DFT results

the gas-phase reaction Pd(C5Me5)2 → Pd(C5Me5) + C5Me5 was studied in a collision-limit estimate on ωB97M-V//PBE0-D3(BJ) (remark: not checked against measurements; a ground state's spin is unsure), where its log10 of the upper-bound first-order rate constant (s⁻¹) in the high-pressure limit at 200 °C equals -6.1, its log10 of the upper-bound first-order rate constant (s⁻¹) in the high-pressure limit at 300 °C equals -1.3 and its log10 of the upper-bound first-order rate constant (s⁻¹) in the high-pressure limit at 400 °C equals 2.0.